Calculated properties

Calculations on LaCu3Zn2 (space group Cmmm) with DFT-r2SCAN yield a La 5d orbital occupancy per atom of 2.8, a centroid of the occupied La 5d PDOS (EF = 0) of -2.21 eV, a La 4f orbital occupancy per atom of 0.2, a centroid of the occupied La 4f PDOS (EF = 0) of -2.14 eV, a Cu 3d orbital occupancy per atom of 9.8 and a centroid of the occupied Cu 3d PDOS (EF = 0) of -3.10 eV.

With DFT-r2SCAN, we obtain for Nb2WAu (space group Cmmm) a shear modulus of elasticity of 57.9 GPa, an elastic modulus (E) of 159 GPa, a Poisson's ratio σ of 0.37, a calculated density of 13.7 g/cc, a bulk modulus B of 212 GPa and a Ranganathan–Ostoja-Starzewski anisotropy index of 0.74.

With r2SCAN+rVV10, we obtain for C5H4N2O3S2 (space group P-1) an electron density-of-states effective mass of 2.6 m_0, an effective DOS Nc (T = 300 K) of 1.1e+20 per cm³, an energy separation between the two lowest conduction bands of 0.10 eV, an effective mass (holes) of 1.9 m_0, a density of states effective mass of holes of 3.0 m_0 and an effective density of states in the valence band at 300 K of 1.3e+20 per cm³.

With DFT-r2SCAN, we obtain for Na2BaTiO4 (space group I-42m) a hull distance of 7 meV atom⁻¹, a cohesive energy (E_coh) of 5.26 eV/atom and a calculated density of 4.04 g/cc.

Calculations on Y3Ag4Zn4 (space group Immm) with DFT-r2SCAN yield an Y 4d orbital occupancy per atom of 2.4, a centroid of the occupied Y 4d PDOS (EF = 0) of -1.97 eV, an Ag 4d orbital occupancy per atom of 9.8, a centroid of the occupied Ag 4d PDOS (EF = 0) of -5.14 eV, a Zn 3d orbital occupancy per atom of 10 and a centroid of the occupied Zn 3d PDOS (EF = 0) of -7.37 eV.

With DFT-r2SCAN, we obtain for TiNb4Zn (space group P4/mmm) a size of the Zn NMR quadrupolar coupling CQ of 4.86 MHz and a highest zero-field quadrupole resonance frequency of the Zn nuclei of 1.46 MHz.

Calculations on Ta2CoAu (space group P4mm) with DFT-r2SCAN yield a Co-site Vzz of -10.4 ×10²¹ V/m², an asymmetry parameter η of the Co EFG tensor of 0.00, a size of the Co NMR quadrupolar coupling CQ of 106 MHz and a highest zero-field quadrupole resonance frequency of the Co nuclei of 22.6 MHz.

With DFT-r2SCAN, we obtain for V5Al2 (space group C2/m) a logarithmic volume derivative of the magnetic moment of 4.47 and a bulk modulus B of 132 GPa.

Calculations on Nb12Al3Sb (space group Pmmm) with DFT-r2SCAN yield a L* of 80, an a* (CIELAB colour) of 1, a yellowness (b*) of 2 and a chroma in the CIE L*a*b* colour space of 3.

Calculations on Y3PTe2 (space group P-3m1) with r2SCAN+rVV10 (remark: metallic, and in good metals electrons carry most of the heat) yield an electronic part of the thermal conductivity (WF law, r2SCAN, 300 K) of 19 W/mK, a K/μ of 1.71, a longitudinal wave speed cL of 4.78 km s⁻¹, a S-wave velocity VS of 2.74 km s⁻¹, a vm of 3.04 km s⁻¹, a Debye temperature (ΘD) of 303 K and a κL,min of 0.64 W/mK.

With DFT-r2SCAN, we obtain for SrPd3Ag2 (space group P6/mmm) a shear modulus of elasticity of 43.5 GPa, an elastic modulus (E) of 114 GPa, a Poisson's ratio σ of 0.31, a calculated density of 8.79 g/cc, a bulk modulus B of 98.9 GPa and a Ranganathan–Ostoja-Starzewski anisotropy index of 0.16.

With DFT-r2SCAN, we obtain for MgHfPd2 (space group Fm-3m) an elastic stiffness C11 of 183 GPa, an elastic stiffness C12 of 119 GPa and an elastic stiffness C44 of 56.7 GPa.